## C6NbZr5 (10-1) surface in C2/m
r²SCAN results
work function φ: 3.71 eV

## Zr6Co2N in P21/c, (001) surface, no spin
r²SCAN results
work function φ: 3.26 eV